Fe7CoNi6 (P4/mmm), +2.4% uniaxial strain along [001]
functional: DFT (PBEsol)
mean transverse strain: -0.864 %

orthorhombic ordered CuIn0.5Al0.5O2 (Imm2), +0.5% biaxial strain parallel to (100)
functional: SevenNet-0+D3(BJ) (machine-learned potential)
energy relative to the unstrained cell: 0.631 meV/atom
mean in-plane stress, positive in tension: 1.678 GPa

Cr3NiBi4 (P-3m1), on the lattice of Cr3NiSb4
functional: r2SCAN meta-GGA
mean distance to the nearest neighbour: 2.718 Å
mean distance from the Bi site to its 6 nearest neighbours: 2.740 Å

hexagonal MnNiP (P-62m), (0001) in-plane biaxial strain of -3.6%, no out-of-plane cell relaxation
functional: DFT (PBE)
net magnetic moment: 0.69 μB per atom

orthorhombic TaNbO5 (Pmc21), +1.5% biaxial strain parallel to (010)
functional: r2SCAN meta-GGA
remark: doubtful
hole mass (harmonic mean over directions): 4.833 m_e

rhombohedral CdMnTe2 (R3m)
functional: r2SCAN meta-GGA
remark: not the ground state
net magnetic moment: 1.25 μB per atom

tetragonal Fe3CoNi2 (P4/mmm)
functional: DFT (PBEsol)
computed band gap: 0.00 eV

orthorhombic B4N3As (Pmm2), -0.5% biaxial strain parallel to (100)
functional: DFT (PBEsol)
computed band gap: 0.00 eV